Simulation summary

PBEsol on HSE06 geometries predicts that a Mn-on-Si substitution (Mn_Si) in 4H-SiC (4H polytype, charge -2, spin 5/2, on the hexagonal site of Si, about C3v symmetry, nucleus: Mn with 4 C at 2.06 to 2.07 Å, part of the defect and with the most spin) has a spin density integrated over the atom's Voronoi cell of 3.927 electrons.

PBEsol on HSE06 geometries predicts that a Re interstitial defect (Reᵢ) in Si (charge -1, spin 1, about Td symmetry, nucleus: Si with 4 Si at 2.31 to 2.39 Å and 1 Re at 2.46 Å, 2.46 Å from the atom with the most spin, mean of 4 alike) (remark: sensitive to the k-mesh) has a spin density integrated over the atom's Voronoi cell of 0.126 electrons.

PBEsol on HSE06 geometries gives the H–H complex (Hᵢ–Hᵢ) in HfO₂ [Pca2₁, #29] (charge +1, spin 1/2, about C1 symmetry, nucleus: Hf with 7 O at 2.03 to 2.27 Å, 4.65 Å from the atom with the most spin) (remark: this charge is never the stable one; the electron may be partly the host's own) a spin density integrated over the atom's Voronoi cell of 0.009 electrons.

DD-PBE0 on HSE06 geometries predicts that a nitrogen–silicon divacancy (V_N–V_Si) in beta-Si₃N₄ (charge 0, spin 1/2, on the N site with 3 Si at a mean 1.73 Å, about Cs symmetry, nucleus: Si with 4 N at 1.62 to 1.78 Å, 3.39 Å from the atom with the most spin, mean of 2 alike) has a spin density integrated over the atom's Voronoi cell of 0.000 electrons.

r2SCAN on HSE06 geometries predicts that the B–Sn complex (B_Si–Sn_Si) in α-quartz SiO₂ (charge 0, spin 1/2, about C1 symmetry, nucleus: Si with 4 O at 1.60 to 1.62 Å, 3.44 Å from the atom with the most spin) has a spin density integrated over the atom's Voronoi cell of 0.000 electrons.